Calculated properties

With DD-RSH-CAM, we obtain for gold incorporated on the calcium sublattice (Au_Ca) in cubic calcium difluoride a dNN(Au–F) at q = +3 of 1.85 Å, a displacement of Au from the lattice site in charge state +3 of 0.00 Å, a dNN(Au–F) at q = +2 of 1.89 Å, a displacement of Au from the lattice site in charge state +2 of 0.01 Å, a dNN(Au–F) at q = +1 of 1.91 Å and a displacement of Au from the lattice site in charge state +1 of 0.01 Å.